Simulation summary

Si₃Ge in the P-4m2 structure with 6.25% substitution of Ge by Se (7.5×10²⁰ cm⁻³), ordered alloy, periodically repeated neutral dopants, lattice constants fixed at the undoped r2SCAN values, no SOC; r2SCAN (remark: not checked against measurements; its carriers are neither clearly free nor bound); ΔEV on doping (host-core aligned) -0.100 eV; valence-band-edge spectral weight after doping 96 %; Se contribution to the valence band maximum 2.0 %